Computed values

When NiMnSbO6 in P-31c is calculated with r2SCAN+U, the spin polarization of the density of states at the Fermi level is -100 %. When YAgAu6 in C2/m is calculated with r²SCAN, the mean atomic volume is 19 Å³ per atom.